{"formula": "AlBiIn2S6", "sg": "C2/c, No. 15", "xc": "r²SCAN+rVV10", "bulk modulus divided by modulus of rigidity": 2.93, "speed of sound (longitudinal) [km s⁻¹]": 3.48, "shear-wave speed c_s [km s⁻¹]": 1.68, "v_m [km s⁻¹]": 1.89, "Debye temperature (Θ_D) [K]": 193, "κ_min [W/mK]": 0.45}
{"formula": "BaCa2LaIn4", "sg": "R-3m", "xc": "r²SCAN", "remark": "metallic, and in good metals electrons carry most of the heat", "bulk modulus divided by modulus of rigidity": 1.92, "speed of sound (longitudinal) [km s⁻¹]": 3.39, "shear-wave speed c_s [km s⁻¹]": 1.88, "v_m [km s⁻¹]": 2.09, "Debye temperature (Θ_D) [K]": 197, "κ_min [W/mK]": 0.40}
{"formula": "RhS12Ti6", "sg": "C2/m, No. 12", "xc": "r²SCAN", "remark": "metallic, and in good metals electrons carry most of the heat", "bulk modulus divided by modulus of rigidity": 1.44, "speed of sound (longitudinal) [km s⁻¹]": 5.81, "shear-wave speed c_s [km s⁻¹]": 3.49, "v_m [km s⁻¹]": 3.86, "Debye temperature (Θ_D) [K]": 437, "κ_min [W/mK]": 1.0}
{"formula": "CCr3N", "sg": "Cmcm, No. 63", "xc": "r²SCAN", "remark": "metallic, and in good metals electrons carry most of the heat", "bulk modulus divided by modulus of rigidity": 1.60, "speed of sound (longitudinal) [km s⁻¹]": 7.21, "shear-wave speed c_s [km s⁻¹]": 4.21, "v_m [km s⁻¹]": 4.67, "Debye temperature (Θ_D) [K]": 656, "κ_min [W/mK]": 1.9}
{"formula": "FeNi2O24P6V3", "sg": "P1, No. 1", "xc": "r²SCAN+U", "bulk modulus divided by modulus of rigidity": 2.58, "speed of sound (longitudinal) [km s⁻¹]": 8.06, "shear-wave speed c_s [km s⁻¹]": 4.07, "v_m [km s⁻¹]": 4.57, "Debye temperature (Θ_D) [K]": 597, "κ_min [W/mK]": 1.7}
{"formula": "CaBe2As2", "sg": "P-3m1", "xc": "r²SCAN", "bulk modulus divided by modulus of rigidity": 1.37, "speed of sound (longitudinal) [km s⁻¹]": 6.15, "shear-wave speed c_s [km s⁻¹]": 3.74, "v_m [km s⁻¹]": 4.13, "Debye temperature (Θ_D) [K]": 473, "κ_min [W/mK]": 1.1}
{"formula": "NO3Sc3", "sg": "P21/m, No. 11", "xc": "r²SCAN", "bulk modulus divided by modulus of rigidity": 1.78, "speed of sound (longitudinal) [km s⁻¹]": 8.98, "shear-wave speed c_s [km s⁻¹]": 5.09, "v_m [km s⁻¹]": 5.66, "Debye temperature (Θ_D) [K]": 747, "κ_min [W/mK]": 2.1}
{"formula": "Ti7As2S2", "sg": "Imm2", "xc": "r²SCAN", "remark": "metallic, and in good metals electrons carry most of the heat", "bulk modulus divided by modulus of rigidity": 1.91, "speed of sound (longitudinal) [km s⁻¹]": 6.85, "shear-wave speed c_s [km s⁻¹]": 3.81, "v_m [km s⁻¹]": 4.24, "Debye temperature (Θ_D) [K]": 508, "κ_min [W/mK]": 1.3}